Simulation summary

tetragonal intermetallic Mg₂Pt [I4/mcm, tetragonal], dilute Cu impurity; r2SCAN meta-GGA (remark: it replaces Pt; with a chemical potential of -1.69 eV for the replaced atom); E_sol relative to the pure solute element 0.28 eV
orthorhombic Cd₄STe₃(001) slab [Pmm2, orthorhombic], half a layer of Cd termination above 2 Te, from the bulk band edges; HSE06 hybrid DFT; electron affinity (EA) 4.06 eV
tetragonal distrontium iridium tetroxide (Sr₂IrO₄) [I4/mmm, tetragonal], (101) face, half a layer of O termination above Sr; r2SCAN meta-GGA; surface energy σ 1.20 J/m2
GaTe0.364S0.636 [P63/mmc], random alloy; r2SCAN+rVV10; mean nearest-neighbour Ga–Te distance 2.63 Å; mean nearest-neighbour Ga–S distance 2.35 Å